First-principles data

| Crystal | Symmetry | Case | Theory | Remark | Result |
|---|---|---|---|---|---|
| chromium silicon tritelluride | R-3, no. 148 | +0.8% uniaxial strain along [1-100] | rVV10 | - | lowest optical phonon frequency at Γ (imaginary shown as negative) 76.02 1/cm |
| ordered Sr0.5Ca1.5Si0.5Ge0.5O4 | C2, no. 5 | - | r2SCAN | doubtful | harmonic average of the effective mass of holes over crystal directions 1.930 m_0 |
| SrAuSn3 | I4mm, no. 107 | - | PET-OMAD-S (machine-learned potential) | - | elastic stiffness coefficient c11 56.02 GPa; elastic stiffness coefficient c12 56.47 GPa; elastic stiffness coefficient c13 49.69 GPa; elastic stiffness coefficient c33 61.34 GPa; elastic stiffness coefficient c44 4.51 GPa |
| ordered KBa0.5Sr0.5I3 | R3, no. 146 | -1.5% biaxial strain in the (0001) plane | r2SCAN | - | low-frequency dielectric constant 6 |
| Na2ThBr2I4 | C2/m, no. 12 | - | r2SCAN | - | formation enthalpy -1.7 eV atom⁻¹ |
| ordered Mg0.5Hg0.5Se0.75Te0.25 | P3m1, no. 156 | - | PBEsol | without LO-TO splitting | highest phonon wavenumber at q = 0 (without LO–TO splitting) 302 1/cm |
| Ir3CuAl4 | P4/mmm, no. 123 | on the lattice of Co3CuAl4 | HSE06 | without LO-TO splitting | highest phonon wavenumber at q = 0 (without LO–TO splitting) 526 1/cm |
| Na3Ba3AsSb2 | P-62m, no. 189 | - | rVV10 | without LO-TO splitting | highest phonon wavenumber at q = 0 (without LO–TO splitting) 170 1/cm |
| D022 NbNi3 | - | - | r²SCAN+rVV10 | - | DOS within ~0.4 eV of E_F 0.482 states/eV per atom |
| CaInN | P4/nmm, no. 129 | - | HSE06 | - | DOS within ~0.2 eV of E_F 0.099 states/eV per atom |
| ordered Mg0.75Cd0.25Te0.25S0.75 | R3m, no. 160 | +1% uniaxial strain along [11-20], other dimensions held | HSE06 | - | theoretical minimum direct band gap 2.533 eV |
| ordered Ba0.5Sr0.5O2 | Cmmm, no. 65 | -0.5% biaxial strain in the (100) plane | HSE06 | - | theoretical bandgap 4.2 eV |
| LiRuF6 | P312 | +2% biaxial strain in the (11-20) plane | HSE06 | - | average volume per atom 13 A^3/atom |
| Zr2AuAl2 | P4/mbm, no. 127 | - | HSE06 | doubtful: it includes the strain energy of another functional's geometry | formation enthalpy -0.7 eV atom⁻¹ |
| SnPbGeTe3 | Cc | - | PBEsol | - | formation enthalpy -0.2 eV atom⁻¹ |
| ordered In0.2Al0.8As0.8Sb0.2 | I-4m2, no. 119 | on the lattice of GaAl4As4Sb | HSE06 | - | theoretical minimum direct band gap 1.731 eV |